Simulation summary

Q: What does DFT-r2SCAN give for tetragonal Zr2InSbTe2 (space group P-4m2)?
A: The mean atomic volume is 24.5 Å3/atom.

Task: estimate the DFT-r2SCAN result for Ti2PtBe (space group Pmmn) (remark: the magnetic order is undecided).
Answer: max. atomic moment 0.63 μ_B, magnetization 0.00 T, unsigned degree of spin polarisation at E_F 0.00 % and E(lowest non-FM order) − E(FM) -3.4 meV per magnetic atom

Q: What does r²SCAN+rVV10 give for a film of cubic BaF2(111) on monoclinic HfSe3(001)?
A: The W_sep is 0.291 J m⁻², the closest atomic contact across the interface is 3.24 Å and the interfacial dipole shift is -0.0372 eV.

Task: estimate the r²SCAN+rVV10 result for the Ir(001)/Ca-terminated CaZrO3(010) interface (remark: this method failed a lab check: a work of adhesion's change between two substrates).
Answer: W_sep 1.49 J m⁻², adhesion energy W_ad (capped at twice the metal's surface energy) 1.49 J m⁻² and Young–Dupré contact angle 126 degrees